DFT results

Cr on Si's site in 3C-SiC (space group F-43m) (3C polytype, charge +1, spin 1/2, about D2d symmetry, nucleus: Cr with 4 C at 1.89 to 1.90 Å, part of the defect and with the most spin) was studied in r2SCAN on HSE06 geometries, where its net spin on the atom (in its Voronoi cell) equals 1.216 electrons.
Within DD-PBE0 on HSE06 geometries, the Ga-Au pair (Ga<sub>Si</sub>–Au<sub>Si</sub>) in Si (charge +1, spin 1/2, about Cs symmetry, nucleus: Si with 3 Si at 2.34 to 2.36 Å and 1 Au at 2.42 Å, with the most spin) is found to have a net spin on the atom (in its Voronoi cell) of 0.193 electrons.
C on O's site next to C on O's site in α-Al2O3 (space group R-3c) (charge +1, spin 1/2, about C1 symmetry, nucleus: Al with 5 O at 1.86 to 1.97 Å and 1 C at 2.04 Å, 2.78 Å from the atom with the most spin) was studied in r2SCAN on HSE06 geometries, where its net spin on the atom (in its Voronoi cell) equals 0.046 electrons.
Hf on Si's site next to interstitial O in alpha-quartz SiO2 (space group P3221) (charge +2, spin 1, about C1 symmetry, nucleus: Si with 4 O at 1.56 to 1.90 Å, 2.73 Å from the atom with the most spin) was studied in PBEsol on HSE06 geometries, where its net spin on the atom (in its Voronoi cell) equals 0.027 electrons.